DFT results

When Cs2K3PuO6 in C2/m is calculated with r²SCAN+U, the formation energy is -2.05 eV per atom.